Computed values

Q: What does GGA-PBE give for Sc4MnPb (F-43m)?
A: The E_form is -0.13 eV per atom.

Task: estimate the BLYP result for ScRh6C2S2 (Pm).
Answer: E_form -0.24 eV per atom

Task: estimate the r²SCAN result for Pd4Cu5Sn3 (P3m1) (remark: doubtful: it includes the strain energy of another functional's geometry).
Answer: E_form -0.22 eV per atom

Task: estimate the r²SCAN+D3(BJ) result for CuZnO2 (C2/m).
Answer: E_form -1.03 eV per atom

Q: What does r²SCAN give for PtNiGeSi (Pmn21) (remark: doubtful: it includes the strain energy of another functional's geometry)?
A: The E_form is -0.47 eV per atom.

Q: What does r²SCAN give for HfZrN2 (C2/m)?
A: The E_form is -2.00 eV per atom.

Q: What does SevenNet-0 (machine-learned potential) give for double perovskite Ba2CaIrO6?
A: The E_form is -2.16 eV per atom.

Task: estimate the PW91 result for Ga4AlAs5 (I-4) (remark: doubtful: it includes the strain energy of another functional's geometry).
Answer: E_form -0.38 eV per atom

Q: What does GGA-PBE give for Hg6S3Se2Te (P3m1)?
A: The E_form is -0.14 eV per atom.

Task: estimate the PET-OMat-S (machine-learned potential) result for HfTa5N6 (P-6m2).
Answer: E_form -1.21 eV per atom

Q: What does MACE-MPA-0 (machine-learned potential) give for Ni2PAs (Amm2) (Amm2 ordered phase, 50% dissimilar pairs)?
A: The E_form is -0.34 eV per atom.

Task: estimate the DFT-LDA result for In5Sb4As (R3m).
Answer: E_form -0.09 eV per atom

Task: estimate the LAK result for AgBeSb (P63mc).
Answer: E_form 0.25 eV per atom

Task: estimate the SevenNet-0 (machine-learned potential) result for TaTiW2 (F-43m).
Answer: E_form -0.25 eV per atom

Task: estimate the GGA-PBEsol result for ZrMg2 (Fd-3m).
Answer: E_form 0.18 eV per atom

Measurements on GaP (F-43m) find a formation enthalpy of -100.2 kJ/mol (zincblende, 298 K).
Q: What does RPBE+D3 give for zinc-blende GaP (F-43m)?
A: The E_form is -0.44 eV per atom.